Computed values

With vdW-DF3-opt1, we obtain for ordered PdSe0.25S1.75 (space group #156) (remark: doubtful: it includes the strain energy of another functional's geometry) an E_mix (ref. PdSe2 and PdS2, both P-3m1) of 1.436 meV/atom.